RPBE on rescaled r²SCAN geometries run on Ir in Fm3̄m, #225, freestanding nanowire (growth direction [111], diameter 0.92 nm), 31 atoms per repeat, 300 K, current along the wire (remark: not checked against measurements; a lower magnetic state may have been missed; functionals differ widely on its moments) finished: ballistic electrical conductance for a chemical potential shift of -0.2 eV = 7.27 G₀, ballistic electrical conductance for a chemical potential shift of -0.1 eV = 5.57 G₀, ballistic electrical conductance for a chemical potential shift of +0.1 eV = 7.58 G₀, ballistic electrical conductance for a chemical potential shift of +0.2 eV = 8.89 G₀
DFT (PBEsol) run on L12 Al₃Sc in Pm3̄m, #221, Sc-site Fe (Fe_Sc) (remark: not checked against measurements) finished: isotropic elastic dipole (positive for lattice expansion) = -5.5 eV
RPBE//rev-vdW-DF2 run on surface dissociation of SiH* to H* + Si* on Rh(211) precovered by silicon (20.6 atoms nm⁻²), 1.07 nm² cell (remark: not checked against measurements; the surface itself rearranges; the layer rearranges into a lower form than its reference; an adsorbed state may be short-lived; the layer has a lower arrangement that the search missed) finished: reaction energy E_rxn, non-interacting separate adsorbates = 0.25 eV
HSE06 on r²SCAN geometries run on amorphous InGaZnO4 of low density (5.53 g/cm³), O atom (neighbours Ga at 1.81 Å (which has 3 O), In at 2.16 Å (5 O), In at 2.18 Å (6 O); 3.17 Å from the defect) at an O vacancy (charge +1; the missing O was bonded to 3 In and 1 Ga; nearest metals In at 1.8 Å, Ga at 2.0 Å, In at 2.5 Å, In at 2.6 Å and Zn at 3.2 Å) (remark: not checked against measurements; a learned potential made the glass; this form is never the stable one in HSE06) finished: ¹⁷O isotropic hyperfine coupling constant = -30.2 MHz, ¹⁷O HFC tensor principal value of least magnitude = -19.0 MHz, intermediate-magnitude ¹⁷O A-tensor principal component = -19.2 MHz, largest-magnitude ¹⁷O A-tensor principal component = -52.4 MHz
transition-state theory on r²SCAN+rVV10 run on clean cobalt (0001) surface, reaction Hf(NMe2)4 → Hf(NMe2)3* + NMe2* (Hf(NMe2)4 = tetrakis(dimethylamido)hafnium) at a full inhibitor layer of aniline (bound by aniline → C6H6N* + ½ H2; 2.0 per nm²), less one molecule per cell,, 1.47 nm² cell, gas at 10 Pa (remark: not checked against measurements; from a constrained structure, not a true saddle; the product can fall back, so it assumes a further step that takes 1 s; the top may be a constrained point on the way into the layer; with estimated vibrations) finished: log10 of the net turnover frequency in s⁻¹ at 150 °C, neglecting competing reactions = 3.9, log10 of the net turnover frequency in s⁻¹ at 250 °C, neglecting competing reactions = -0.1, log10 of the net turnover frequency in s⁻¹ at 350 °C, neglecting competing reactions = -3.1
rev-vdW-DF2 run on COOH adsorbed on Mo(110) already carrying 6.2 O adatoms per square nanometre, 1.12 nm² cell finished: minimum adsorbate–surface O–Mo distance = 2.21 angstrom, minimum adsorbate–surface C–Mo distance = 2.10 angstrom, d(O–C) in the adsorbate = 1.32 angstrom, d(O–H) in the adsorbate = 0.99 angstrom
harmonic transition-state theory on rev-vdW-DF2 run on Al(CH₃)Cl₂* → AlCl₂* + CH₃* reaction on aluminum-terminated γ-TiAl(110) (remark: this method missed its lab check on barriers) finished: 200 °C forward rate constant, log10(k/s⁻¹) = 8.3, 300 °C forward rate constant, log10(k/s⁻¹) = 9.0, 400 °C forward rate constant, log10(k/s⁻¹) = 9.5, log10 of the backward rate constant in site⁻¹ s⁻¹ at 300 °C and unit coverages = 11.0, log10 γ at 300 °C, γ = reaction probability per gas-surface collision = 0.0
r²SCAN+SOC run on Li₂PdAl in F4̄3m, #216 (remark: not checked against measurements) finished: squared Drude plasma energy = 57.4 eV²
LC-ωPBE-D3(BJ)/SMD//B3LYP-D4 run on aqueous cleavage of the Si-C bond of Si(OH)3-C≡CH (a cluster model of a low-k film, as made or after a plasma) by F⁻, 3 further explicit waters, etchant at 1 mol/L, associative path (remark: this method missed its lab check; B3LYP-D4 and ωB97M-V disagree, so the saddle may be misplaced) finished: activation free energy at 25 °C (largest rise from the reactants or any earlier minimum) = 64.2 kJ mol⁻¹, per-bond log10 TST rate (rate in s⁻¹) for 1 M etchant at T = 25 °C = 1.6
scalar-relativistic Hartree-Fock run on an isolated pair of neutral P and Mn atoms, lowest electronic state found, relative to the separate atoms (remark: not checked against measurements) finished: energy relative to the separated atoms at R = 0.2 Å = 7234.8 eV, energy relative to the separated atoms at R = 0.25 Å = 4638.9 eV, energy relative to the separated atoms at R = 0.3 Å = 3043.9 eV, energy relative to the separated atoms at R = 0.35 Å = 2062.6 eV, energy relative to the separated atoms at R = 0.4 Å = 1451.7 eV, energy relative to the separated atoms at R = 0.45 Å = 1053.6 eV
hybrid DFT (HSE06) run on 2H-MoSe₂ in P6₃/mmc, #194, Se-site N (N_Se) finished: shortest N–Mo separation, defect charge -1 = 1.99 angstrom, displacement of N from the lattice site in charge state -1 = 0.68 angstrom
r²SCAN+rVV10//rev-vdW-DF2 run on H loss from HCO* to give CO* and H* on the N-terminated (101̄1) facet of epsilon-TaN (remark: the same calculation in rev-vdW-DF2 missed its lab check; the saddle has no imaginary mode on a rigid slab; the barrier may be too low, as DFT didn't follow the whole path) finished: ETS − EIS, with the adsorbed reactant as initial state = 1.67 eV
rev-vdW-DF2 run on NH₃ adlayer on the Al/Co-terminated CoAl(110) surface, 0.91 nm² cell finished: Φ(θ = 4.4 nm⁻²) = 2.70 eV, layer-averaged Bader charge of the adsorbates at a surface density of 4.4 nm⁻² = 0.00 e, Φ(θ = 5.5 nm⁻²) = 2.58 eV, layer-averaged Bader charge of the adsorbates at a surface density of 5.5 nm⁻² = -0.04 e, Φ(θ = 6.6 nm⁻²) = 2.57 eV, layer-averaged Bader charge of the adsorbates at a surface density of 6.6 nm⁻² = -0.07 e
hybrid DFT (HSE06) run on single S vacancy in a freestanding 1T-PtS₂ monolayer (remark: a hybrid suits the metal reservoir poorly; not checked against measurements) finished: E_form of the neutral defect relative to bulk α-S = 2.02 eV, formation energy of the neutral defect under Pt-rich conditions = 1.30 eV, formation energy of the neutral defect under S-rich conditions = 2.02 eV
DFT (r2SCAN) run on amorphous In-Ga-Zn oxide (In:Ga:Zn = 5:1:3), In atom (bonded to 5 O; 3.36 Å from the defect) at an O vacancy holding two H (charge 0; as two H on metals; the missing O was bonded to 3 In and 1 Zn; nearest metals In at 1.9 Å, In at 2.5 Å, In at 2.5 Å, Zn at 2.6 Å and In at 3.6 Å) (remark: such values missed their lab check, which had only other elements; a learned potential made the glass) finished: C_Q(¹¹⁵In) = 368 MHz, η (EFG) = 0.67
r²SCAN+rVV10 with PBEsol's Born charges and ε∞ run on perovskite-structured NaTaO₃, (001) film at -1% biaxial strain, space group Pnma, pseudocubic axes a ≤ b, single domain at 0 K and fixed strain (remark: this method missed its lab check; the soft mode is very sensitive to the pseudopotentials) finished: relative permittivity normal to the film between −1 and +1 MV/cm = 144, out-of-plane induced polarization at 1 MV/cm = 12.67 μC/cm2, out-of-plane energy storage density at 1 MV/cm = 5.67 J/cm³